Calculated properties

We ran HISS on NbAlW10 [P-1, #2] and found that its V/N is 15.8 A^3/atom.

We ran PBEsol on LaCu2BiO2Te2 [P4mm] and found that its ΔHf is -1.23 eV/atom.